With DFT-r2SCAN, we obtain for Li2SiSeO6 [R3] a compression modulus of 111 GPa. Calculations on V2MoGe [Ama2] with SevenNet-0 (machine-learned potential) yield an E_f of -0.4 eV atom⁻¹. Calculations on Co2PtPdNi4 [Pmm2] with DFT-r2SCAN yield a cell volume per atom of 12 Å³/atom. With DFT-r2SCAN, we obtain for Fe5CoNi [Cm] (ε_biax = -1.5% in the (100) plane) a cell volume per atom of 11 Å³/atom.